First-principles data

Rb2NaScF6:Cr³⁺ by VASP and PySCF (embedded CASSCF) -> vertical ⁴A_2 → ⁴T_2 transition energy 1.742 eV, E_Stokes(⁴T_2) 0.326 eV, hν_em 1.416 eV
Cr³⁺-doped Rb2NaInF6 at 2.5 GPa by VASP and PySCF (embedded CASSCF) -> vertical ⁴A_2 → ⁴T_2 transition energy 1.760 eV, E_Stokes(⁴T_2) 0.325 eV, hν_em 1.435 eV
K2SiF6:Mn4+ (P = 4 GPa) by our DFT code and PySCF (periodic CASCI) -> vertical ⁴A_2 → ⁴T_2 transition energy 2.544 eV, E_Stokes(⁴T_2) 0.412 eV, hν_em 1.818 eV